Simulation summary

* bilayer CdCl2 in antiparallel alignment as it slides from the AbC AcB to the AbC BaC configuration, site order: bottom to top, uppercase = anion: HSE06-D3(BJ) on r2SCAN+rVV10 geometries (remark: not checked against measurements) change in the electrostatic potential discontinuity, top-side minus bottom-side vacuum 28.7 mV, reversible 2D polarisation P⊥ (half the absolute change in perpendicular dipole moment per unit area) 0.127 pC/m
* single Cr adatom on bare CoSi2(111), ending in a Si-Co-Si trilayer: RPBE (remark: the same calculation in r2SCAN+rVV10 missed its lab check on barriers; functionals disagree on its spin) lowest hopping diffusion barrier 1.147 eV
* interstitial O in amorphous In-Ga-O with an In/Ga atomic ratio of 1/1, averaged across sites: HSE06 (relaxed in HSE06) + transition-state theory with r2SCAN prefactors (remark: a learned potential made the glass; not checked against measurements; it may sooner change its charge at some sites; a lower hop is often missed) log10 ν for the lowest-barrier move of the extra oxide ion, ν in s⁻¹, q = -2, at 100 °C 1.7, log10 ν for the lowest-barrier move of the extra oxide ion, ν in s⁻¹, q = -2, at 250 °C 5.0, log10 ν for the lowest-barrier move of the extra oxide ion, ν in s⁻¹, q = -2, at 400 °C 6.9
* amorphous In-Zn oxide (In:Zn = 5:1), O atom (neighbours In at 2.09 Å (which has 5 O), In at 2.12 Å (6 O), In at 2.20 Å (5 O), In at 2.39 Å (5 O); 2.7 Å from the defect) at interstitial H (charge -1; as H on metal; nearest metals In at 1.8 Å, In at 2.3 Å, In at 2.4 Å, In at 3.6 Å and In at 3.7 Å): HSE06 ΔSCF on r2SCAN geometries (remark: not checked against measurements; a learned potential made the glass; usually not the lowest form at this charge; includes a lasting rearrangement of the glass; without the cell's charged background, about 0.2 eV higher per unit of positive charge) O 1s XPS binding energy shift vs. the mean over O atoms in the defect-free film 0.41 eV
* a-In–Ga–Zn–O with cation ratio In:Ga:Zn = 3:1:1, In atom (bonded to 4 O; to 5 O without the defect; 2.25 Å from the defect) at an O vacancy with one H 2.7 Å away (charge -1; as H on metal; the missing O was bonded to 4 In; the metals nearest to the vacant site are In at 1.9 Å, In at 2.3 Å, In at 2.6 Å, In at 2.7 Å and In at 2.8 Å): LAK on r2SCAN geometries (remark: such values missed their lab check, which had only other elements; a learned potential made the glass; it may ionize in a larger cell; metals trap two of the electrons, and in HSE06 such forms are almost never as stable as charge +1) quadrupole coupling constant C_Q of ¹¹⁵In -351 MHz
* zinc-blende Si0.5Ge0.5, Zn_Si center, an ordered alloy, charge 0, spin 1, about C3v symmetry, nucleus: Si with 4 Ge at 2.40 to 2.41 Å, 2.4 Å from the atom with the most spin, mean of 6 alike: HSE06 hybrid DFT (remark: probably depends on the cell's size) Voronoi spin population of the atom 0.035 electrons, integrated p spin density inside the atomic PAW sphere 0.013 electrons, integrated d spin density inside the atomic PAW sphere 0.002 electrons
* reaction Ru(cymene)(tmm)* → Ru(cymene)* + tmm* on Ru(0001) precovered with 5.0 H per nm², 1.59 nm² cell, cymene: p-cymene, tmm: trimethylenemethane: rev-vdW-DF2 (remark: this method missed its lab check on clean surfaces' barriers; the search may have missed a lower arrangement of the layer; DFT didn't follow the whole path) activation barrier relative to the adsorbed reactant 0.92 eV
* hexagonal VSi2 (vanadium silicide) (#180), bound F–vacancy pair, with the vacancy on the V site,, F adjacent to 3 Si: PBEsol on rescaled r2SCAN geometries (remark: not checked against measurements) interstitial F–vacancy binding energy without zero-point correction (positive = attractive) 2.74 eV, F–vacancy binding energy (relative to interstitial F, positive for attraction, with r2SCAN ZPE correction) 2.77 eV
* sinoite (Si2N2O), Co_Si center, net spin moment: 6 μB for charge +1, 5 μB for charge 0: DD-r2SCAN + one-dimensional multiphonon theory with HSE06 coupling (remark: from an extrapolated curve; near or past the s-wave limit, so it only shows fast capture; such values missed their lab check badly, and real capture can be far faster) direct nonradiative multiphonon hole capture cross section at T = 300 K, initial charge state 0 5.6e-14 cm²
* Si2H6 adsorbed at 4.0 PF3 nm⁻² precoverage on the Si-terminated tetragonal MoSi2(112) surface, 1.24 nm² surface supercell: rev-vdW-DF2 (remark: the surface itself rearranges; the layer rearranges into a lower form than its reference; an adsorbed state may be short-lived; the layer has a lower arrangement that the search missed; the search may have missed a lower arrangement of the layer) maximum Si-H bond length within the adsorbate 1.55 Å, Si–Si bond length in the adsorbate 2.34 Å
* hexagonal GaN (gallium nitride) (#186), Ga-site Zn at an a+c mixed threading dislocation (TMD), 1/3⟨11-23⟩(1-100) slip system, dislocation line along [0001], lowest-energy core configuration found, 1 defect per 10.4 Å of dislocation length: HSE06 on r2SCAN geometries (remark: the same calculation in r2SCAN missed its lab check in Si; may not be converged with the cell's size; the clean core glided as it trapped holes) Eb to the dislocation (Eb > 0 attractive), EF − E_VBM = 1 eV 1.37 eV, Eb to the dislocation (Eb > 0 attractive), EF − E_VBM = 2.79 eV 0.78 eV
* cubic ordered Mg0.75Cd0.25Te (#215), Mo_Cd center, ordered phase of the alloy: DD-RSH-CAM (remark: spin-orbit coupling matters here, and is left out; less sure for a partly filled d or f shell) ε(+1/+2) − Ev 0.54 eV, Ec − ε(+1/+2) 2.82 eV, ε(0/+1) − Ev 1.28 eV, Ec − ε(0/+1) 2.08 eV, ε(-1/0) − Ev 2.38 eV, Ec − ε(-1/0) 0.97 eV